Calculated properties

Calculations on Ga2Ge2O5 (P-3m1) with LDA yield a hole effective mass (harmonic mean over directions) of 1.025 m0. Calculations on Ge2K2Se5 (P2_1/m) (+6.75% shear strain between [001] and [010]) with PBE (remark: doubtful: the cell may not be fully relaxed) yield a hole effective mass (harmonic mean over directions) of 2.792 m0 and a total energy per atom referenced to zero strain of 1.054 meV atom⁻¹. With r2SCAN+rVV10, we obtain for barium zirconium tin oxide (Ba3ZrSn2O9) (Pmmm) (on the lattice of Ba3ZrTi2O9) (remark: doubtful) a hole effective mass (harmonic mean over directions) of 1.167 m0. With PBE+D3(BJ), we obtain for ordered Hf0.75Zr0.25S1.75Se0.25 (Cm) (+2.4% uniaxial strain along [010]) a hole effective mass (harmonic mean over directions) of 0.612 m0, a total energy per atom referenced to zero strain of 4.909 meV atom⁻¹ and a tension-positive uniaxial stress of 3.010 GPa. With PBEsol, we obtain for manganese(II) chromite (F-43m) (on the lattice of MnAl2O4) (remark: doubtful) a hole effective mass (harmonic mean over directions) of 2.719 m0. Calculations on La3N3O4Si2 (I-4m2) with r²SCAN yield a hole effective mass (harmonic mean over directions) of 1.061 m0. Experimentally, SiC (6H, P63mc) has a hole mass of 1 m_e (p-type, Hall measurements). With PBEsol, we obtain for 21R-SiC (R3m) (+1.6% biaxial strain in the (0001) plane, other dimensions held) a hole effective mass (harmonic mean over directions) of 0.501 m0, a total energy per atom referenced to zero strain of 9.597 meV atom⁻¹ and a direction-averaged in-plane stress σip (positive for tension) of 9.049 GPa. With PBEsol, we obtain for 3R-CuO2Sc (at 1.5 GPa) (remark: doubtful) a hole effective mass (harmonic mean over directions) of 0.884 m0.